Calculated properties

Task: estimate the r²SCAN+rVV10 result for pseudomorphic Rh on V(100) (2 monolayers) (remark: the slab's magnetism may be an artefact).
Answer: work function 4.66 eV, shortest distance from the first layer to substrate V 2.53 Å, Bader charge per atom of the first layer -0.66 e, magnitude of the top layer's Hirshfeld spin moment per atom 1.28 μB and top layer's d-band centre relative to the Fermi level -1.59 eV

Task: estimate the RPBE//r²SCAN+rVV10 result for initially bare Al(110), after adsorbing 2.2 Cl per nm² (0.90 nm² cell) (remark: r2SCAN+rVV10 missed its lab check on level shifts).
Answer: work function 4.96 eV and change in work function from the unmodified surface 0.93 eV

Task: estimate the rev-vdW-DF2 result for CH* on Ni(111) (0.85 nm² cell).
Answer: work function (1.2 per nm²) 5.15 eV, mean Bader charge per adsorbate (1.2 per nm²) -0.39 e, work function (4.7 per nm²) 4.64 eV, mean Bader charge per adsorbate (4.7 per nm²) -0.41 e, work function (7.1 per nm²) 4.31 eV and mean Bader charge per adsorbate (7.1 per nm²) -0.39 e

Q: What does rev-vdW-DF2//r²SCAN+rVV10 give for TiN(100), initially unterminated, after 8.4 N/nm² were exchanged for 2 O each (0.71 nm² cell) (remark: a rebuilt layer, which a real surface needn't reach)?
A: The work function is 3.90 eV and the change in work function from the unmodified surface is 0.71 eV.

Q: What does r²SCAN on rescaled PBEsol geometries give for an isolated [111] wire in vacuum, 1.06 nm in diameter, of cobalt monoaluminide (CoAl) in Pm-3m, #221 (38 atoms per repeat, as Al19Co19) (remark: this method missed its lab check on elements' work functions)?
A: The work function is 4.64 eV.

Task: estimate the RPBE on rescaled r²SCAN geometries result for a free-standing 0.44 nm thick (110) film of Ag in Fm-3m (3 atomic layers) (remark: this method missed its lab check on elements' work functions).
Answer: work function 4.11 eV

Task: estimate the r²SCAN+rVV10 result for initially bare RuAl(110), after adsorbing 4.0 O per nm² (1.00 nm² cell) (remark: r2SCAN+rVV10's magnetism here may be an artefact; this coverage is unstable against its neighbours, or a lower structure was missed; this method missed its lab check on level shifts).
Answer: work function 5.26 eV and change in work function from the unmodified surface 0.43 eV

Task: estimate the RPBE on rescaled r²SCAN geometries result for an isolated [111] wire in vacuum, 0.6 nm in diameter, of molybdenum (Mo) in Im-3m, #229 (5 atoms per repeat) (remark: this method missed its lab check on elements' work functions).
Answer: work function 3.98 eV

Task: estimate the PBEsol on rescaled r²SCAN geometries result for an isolated [010] wire in vacuum, 0.44 nm in diameter, of titanium disilicide (TiSi<sub>2</sub>) in Fddd, #70 (with a the shortest axis and c the longest, 9 atoms per repeat, as Ti3Si6) (remark: this method missed its lab check on elements' work functions; partly reconstructed from the ideal cut; counted from a Fermi level inside its gap).
Answer: work function 4.33 eV

Task: estimate the r²SCAN+rVV10 result for a coherent epitaxial Ti layer on the clean θ-TaN(0001) surface with Ta as the outermost substrate layer (3 monolayers) (remark: the slab's magnetism may be an artefact).
Answer: work function 4.11 eV, shortest distance from the first layer to substrate Ta 2.96 Å, magnitude of the top layer's Hirshfeld spin moment per atom 1.50 μB and top layer's d-band centre relative to the Fermi level 1.19 eV

Task: estimate the rev-vdW-DF2 result for OH(ads) on HfN(100), mixed Hf–N termination (1.03 nm² cell) (remark: the program warned about an electronic state).
Answer: work function (7.8 per nm²) 4.20 eV, mean Bader charge per adsorbate (7.8 per nm²) -0.61 e, work function (9.7 per nm²) 4.36 eV, mean Bader charge per adsorbate (9.7 per nm²) -0.60 e, work function (11.7 per nm²) 4.00 eV and mean Bader charge per adsorbate (11.7 per nm²) -0.63 e

Q: What does rev-vdW-DF2 give for PF<sub>3</sub>(ads) on NiSi(111), mixed Ni–Si termination (1.16 nm² cell)?
A: The work function (3.5 per nm²) is 5.28 eV, the mean Bader charge per adsorbate (3.5 per nm²) is -0.09 e, the work function (4.3 per nm²) is 5.11 eV, the mean Bader charge per adsorbate (4.3 per nm²) is -0.11 e, the work function (5.2 per nm²) is 4.66 eV and the mean Bader charge per adsorbate (5.2 per nm²) is -0.10 e.

Task: estimate the PBEsol on rescaled r²SCAN geometries result for a free-standing (110) slab, 3.04 nm thick, of nickel monoaluminide (NiAl) in Pm-3m, #221 (15 atomic layers, with 8.6 F atoms/nm² adsorbed in an ordered layer on the top face) (remark: this method missed its lab check on elements' work functions).
Answer: work function (mean of the top and bottom faces) 5.02 eV

Task: estimate the DFT (r2SCAN) result for a free-standing (110) slab, 1.09 nm thick, of iridium (Ir) in Fm-3m, #225 (8 atomic layers, with 9.5 N atoms/nm² adsorbed in an ordered layer on the top face) (remark: this method missed its lab check on elements' work functions; the adsorbed layer is unstable against desorbing as molecules).
Answer: work function (mean of the top and bottom faces) 5.21 eV

Q: What does RPBE on rescaled r²SCAN geometries give for a free-standing (100) slab, 1.12 nm thick, of platinum monosilicide (PtSi) in Pnma, #62 (16 atomic layers, both faces Si-terminated and cut 0.96 Å above the next Pt layer) (remark: this method missed its lab check on elements' work functions)?
A: The work function is 4.84 eV.

Q: What does rev-vdW-DF2 give for an adlayer of atomic C on Ru/Si-terminated CsCl-type RuSi(110) (0.97 nm² cell) (remark: the surface itself rearranges; lies above a mixture of thinner and denser layers in rev-vdW-DF2)?
A: The work function (12.3 per nm²) is 4.98 eV and the mean Bader charge per adsorbate (12.3 per nm²) is -1.70 e.

Task: estimate the r²SCAN+rVV10 result for Pd grown pseudomorphically on Al(110) (2 monolayers).
Answer: work function 4.50 eV, shortest distance from the first layer to substrate Al 2.46 Å, magnitude of the top layer's Hirshfeld spin moment per atom 0.00 μB and top layer's d-band centre relative to the Fermi level -1.85 eV

Task: estimate the DFT (r2SCAN) result for a free-standing (100) slab, 0.66 nm thick, of cobalt monosilicide (CoSi) in P2<sub>1</sub>3, #198 (12 atomic layers, both faces Co/Si-terminated and cut 0.87 Å above the next Co/Si layer, with 5.2 N atoms/nm² adsorbed in an ordered layer on the top face) (remark: this method missed its lab check on elements' work functions; magnetic here, unlike the bulk, perhaps spuriously).
Answer: work function (mean of the top and bottom faces) 4.84 eV

Q: What does r²SCAN+rVV10 give for pseudomorphic Cu on bare TiN(100) (3 monolayers)?
A: The work function is 4.53 eV, the shortest distance from the first layer to substrate N is 1.95 Å, the Bader charge per atom of the first layer is 0.02 e, the magnitude of the top layer's Hirshfeld spin moment per atom is 0.00 μB and the top layer's d-band centre relative to the Fermi level is -2.24 eV.

Q: What does r²SCAN+rVV10 give for single Co atom on freestanding graphene with a V3 defect (where it lands, in a periodic sheet of 69 atoms)?
A: The work function (on the atom's side) is 4.45 eV.

Q: What does rev-vdW-DF2 give for an adlayer of SiH3 on Si-terminated IrSi(011) (axes b < a < c) (1.57 nm² cell)?
A: The work function (2.5 per nm²) is 4.58 eV, the mean Bader charge per adsorbate (2.5 per nm²) is 0.44 e, the work function (3.8 per nm²) is 4.43 eV, the mean Bader charge per adsorbate (3.8 per nm²) is 0.42 e, the work function (5.1 per nm²) is 4.29 eV and the mean Bader charge per adsorbate (5.1 per nm²) is 0.23 e.

Task: estimate the rev-vdW-DF2 result for an adlayer of C6H6 on Si-terminated tetragonal MoSi2(112) (1.24 nm² cell) (remark: the surface itself rearranges; a forced packing, past saturation).
Answer: work function (3.2 per nm²) 3.86 eV and mean Bader charge per adsorbate (3.2 per nm²) -0.95 e

Task: estimate the r²SCAN+rVV10 result for a coherent epitaxial Cu layer on clean TaC(100) (3 monolayers).
Answer: work function 4.31 eV, shortest distance from the first layer to substrate C 1.93 Å, Bader charge per atom of the first layer 0.05 e, magnitude of the top layer's Hirshfeld spin moment per atom 0.00 μB and top layer's d-band centre relative to the Fermi level -2.28 eV

Task: estimate the rev-vdW-DF2 result for an adlayer of CN on Al-terminated θ-CuAl2(001) (1.46 nm² cell) (remark: the surface itself rearranges; at best metastable in rev-vdW-DF2; lies above a mixture of thinner and denser layers in rev-vdW-DF2; may be far too high, as forms that rebuild the surface were set aside).
Answer: work function (11.6 per nm²) 7.51 eV and mean Bader charge per adsorbate (11.6 per nm²) -1.33 e

Q: What does DFT (r2SCAN) give for a free-standing (110) slab, 0.27 nm thick, of elemental rhodium (Rh) in Fm-3m, #225 (2 atomic layers) (remark: this method missed its lab check on elements' work functions)?
A: The work function is 5.11 eV.

Task: estimate the rev-vdW-DF2 result for an adlayer of CN on Si-terminated NiSi2(111) (1.15 nm² cell).
Answer: work function (0.9 per nm²) 5.51 eV, mean Bader charge per adsorbate (0.9 per nm²) -0.84 e, work function (3.5 per nm²) 7.23 eV, mean Bader charge per adsorbate (3.5 per nm²) -0.80 e, work function (5.2 per nm²) 8.03 eV and mean Bader charge per adsorbate (5.2 per nm²) -0.78 e

Task: estimate the r²SCAN+rVV10 result for single Sb atom on suspended graphene with one C vacancy and N substituted at all 3 rim sites (where it lands, in a periodic sheet of 71 atoms).
Answer: work function (on the atom's side) 3.87 eV

Q: What does DFT (r2SCAN) give for an isolated [0001] wire in vacuum, 0.64 nm in diameter, of elemental ruthenium (Ru) in P6<sub>3</sub>/mmc, #194 (10 atoms per repeat) (remark: this method missed its lab check on elements' work functions; magnetic here, unlike the bulk, perhaps spuriously)?
A: The work function is 4.35 eV.

Task: estimate the rev-vdW-DF2 result for an adlayer of Cp on Si-terminated Mo<sub>5</sub>Si<sub>3</sub>(110) (1.01 nm² cell) (remark: at best metastable in rev-vdW-DF2).
Answer: work function (6.0 per nm²) 4.20 eV and mean Bader charge per adsorbate (6.0 per nm²) -0.54 e

Task: estimate the RPBE on rescaled r²SCAN geometries result for an isolated [110] wire in vacuum, 0.58 nm in diameter, of tungsten silicide (WSi<sub>2</sub>) in I4/mmm, #139 (9 atoms per repeat, as W3Si6) (remark: this method missed its lab check on elements' work functions; partly reconstructed from the ideal cut).
Answer: work function 4.62 eV

Task: estimate the r²SCAN+rVV10 result for Cu grown pseudomorphically on Ag(100) (1 monolayer).
Answer: work function 4.32 eV, shortest distance from the first layer to substrate Ag 2.62 Å, Bader charge per atom of the first layer 0.06 e, magnitude of the top layer's Hirshfeld spin moment per atom 0.00 μB and top layer's d-band centre relative to the Fermi level -2.12 eV

Task: estimate the RPBE on rescaled r²SCAN geometries result for a free-standing 1.75 nm thick (0001) film of MoP in P-6m2 (11 atomic layers, both faces Mo-terminated) (remark: this method missed its lab check on elements' work functions).
Answer: work function 3.92 eV